First-principles data

BN [F4̄3m, no. 216], Be–C defect pair (Be_B–C_N), charge -1, spin 1/2, about C3v symmetry, nucleus: N with 4 B at 1.55 to 1.59 Å, 2.45 Å from the atom with the most spin, mean of 3 alike by r2SCAN on HSE06 geometries => e²Qq/h (¹⁴N) 0.08 MHz, spin density integrated over the atom's Voronoi cell 0.048 electrons